{"formula": "Ti2Cr3Si4", "sg": "P21/c", "xc": "r²SCAN", "g(E_F) [per eV per atom]": 0.38}
{"formula": "LiN", "sg": "Immm", "xc": "r²SCAN", "nitrogen 2p density of states at the Fermi energy per eV per nitrogen atom": 0.32}